* InGaAl3P5 (Imm2), +2.4% biaxial strain in the (010) plane, other dimensions held: GFN1-xTB (tight binding) energy relative to the unstrained cell 12.81 meV/atom, mean in-plane stress, positive in tension 3.594 GPa
* Bi3SbTe6 (R3m), -1.5% biaxial strain in the (0001) plane: r2SCAN+D3(BJ) energy relative to the unstrained cell 3.495 meV/atom, mean in-plane stress, positive in tension -1.088 GPa
* Pd3IrPt2Ge3 (Pm), +3% biaxial strain in the (010) plane, other dimensions held: PET-OMat-S (machine-learned potential) energy relative to the unstrained cell 30.57 meV/atom, mean in-plane stress, positive in tension 9.632 GPa
* CdMg₃O₈Zn₄ (Pm), ε_biax = +2.4% in the (001) plane, all other strains zero: r²SCAN energy relative to the unstrained cell 12.21 meV/atom, mean in-plane stress, positive in tension 6.486 GPa
* AlInN₂ (I-42d), under biaxial strain of +3.6% in the (001) plane: PBEsol+D3(BJ) energy relative to the unstrained cell 17.53 meV/atom, mean in-plane stress, positive in tension 6.035 GPa
* Se₄SnZr (C2/m), +1% axial strain in the [001] direction: r2SCAN+D3(BJ) energy relative to the unstrained cell 0.625 meV/atom, uniaxial stress, positive in tension 0.785 GPa
* Al₈LuMn₄ (I4/mmm), shear strain of +2.4% between the [110] and [001] directions: PET-MAD-S 1.6 (machine-learned potential) energy relative to the unstrained cell 1.470 meV/atom, shear stress 1.410 GPa
* O₄SiTi (Cmmm), under biaxial strain of +1.5% in the (001) plane: rigid-ion Morse (force field) energy relative to the unstrained cell 5.483 meV/atom, mean in-plane stress, positive in tension 6.007 GPa